Yb5Co4Ge10 (P4/mbm): calculated and measured properties

Density: calculated: r2SCAN 9.12 g/cm³ | expt.: 9.1812 g/cm³ (single crystal, 293 K, X-ray density, single-crystal X-ray diffraction)